Calculated properties

4H-SiC in P63mc, F on C's site next to Sc on Si's site, 4H polytype, charge +1, spin 1/2, on the hexagonal site of C and the quasi-cubic site of Si, about Cs symmetry, nucleus: Si with 4 C at 1.87 to 1.90 Å, 2.92 Å from the atom with the most spin, mean of 2 alike; r²SCAN on HSE06 geometries; local spin population from Voronoi analysis 0.018 electrons
ordered Hf₀.₅Zr₀.₅O₂ in Pc, La-Y pair (La(Zr)–Y(Hf)), polar orthorhombic phase, Hf and Zr in alternate (001) planes, charge -1, spin 1/2, about C1 symmetry, nucleus: Hf with 7 O at 2.02 to 2.27 Å, 4.01 Å from the atom with the most spin; PBEsol on HSE06 geometries (remark: this charge is never the stable one); local spin population from Voronoi analysis 0.008 electrons
gallium phosphide, O-vacancy pair (O(P)–Vac(Ga)), charge 0, spin 1, about C3v symmetry, nucleus: P with 3 Ga at 2.34 to 2.36 Å, with the most spin, mean of 3 alike; PBEsol on HSE06 geometries; local spin population from Voronoi analysis 0.368 electrons
ferroelectric orthorhombic hafnium oxide, Al-vacancy pair (Al(Hf)–Vac(O)), charge 0, spin 1/2, on the O site with 4 Hf at a mean 2.18 Å, about C1 symmetry, nucleus: Hf with 6 O at 2.03 to 2.21 Å, with the most spin; PBEsol on HSE06 geometries (remark: the electron may be partly the host's own); local spin population from Voronoi analysis 0.273 electrons
diamond-cubic Ge in Fd-3m, interstitial H, at the measured lattice, charge 0, spin 1/2, about D3d symmetry, nucleus: Ge with 4 Ge at 2.45 Å, 6.95 Å from the atom with the most spin, mean of 6 alike; r²SCAN on HSE06 geometries (remark: this charge is never the stable one; probably depends on the cell's size); local spin population from Voronoi analysis 0.003 electrons
silicon, B-Ni pair (B(Si)–Niᵢ), charge 0, spin 1/2, about Cs symmetry, nucleus: Si with 4 Si at 2.35 to 2.37 Å, 4.68 Å from the atom with the most spin; HSE06; local spin population from Voronoi analysis 0.015 electrons; PAW-sphere s spin population of the atom 0.001 electrons; p-projected spin magnetization within the atom's PAW sphere 0.006 electrons
cubic yttrium oxide in Ia3̄, Ge-Hf pair (Ge(Y)–Hf(Y)), charge -1, spin 1/2, on the Y site with 6 O at a mean 2.28 Å and the Y site with 6 O at a mean 2.28 Å, about C1 symmetry, nucleus: Hf with 6 O at 1.97 to 2.22 Å, part of the defect, 3.86 Å from the atom with the most spin; DD-PBE0 on HSE06 geometries; local spin population from Voronoi analysis -0.001 electrons
cassiterite (tin dioxide), Ru dopant on a Sn site, charge 0, spin 1, about D2h symmetry, nucleus: Ru with 6 O at 1.98 to 2.01 Å, part of the defect and with the most spin; PBEsol on HSE06 geometries; local spin population from Voronoi analysis 1.407 electrons